Calculations on HfS₂ (P-3m1) with 1.04% Cl substitution for S (3.1×10²⁰ cm⁻³) (bulk layered compound, periodic impurities in the neutral charge state, lattice vectors from r2SCAN+rVV10 before doping, SOC off) with TASK on r2SCAN+rVV10 geometries (remark: the same calculation in HSE06 missed its lab check) yield a theoretical change in the band gap on doping (between the host-like band edges) of -0.007 eV.
With LAK on r2SCAN geometries, we obtain for GaAlAs2 (P-4m2) with Cd on 12.5% of the Al sites (1.4×10²¹ cm⁻³) (ordered alloy, periodic array of neutral dopants, at the undoped r2SCAN lattice, no spin-orbit coupling) (remark: the same calculation in HSE06 missed its lab check) a theoretical change in the band gap on doping (between the host-like band edges) of -0.147 eV.